Simulation summary

Compound & Symmetry & Case & Functional & Result \\
\hline
yttrium scandium tantalum oxide (YScTa2O8) & C2 & +6.75% shear deformation between [100] and [010] & DFT-LDA & calculated smallest valence-to-conduction band gap at the same k-point 3.843 eV \\
cobalt ruthenium silicide (CoRu3Si8) & Pm-3m & - & r²SCAN & volume per atom 14.3 Å3/atom \\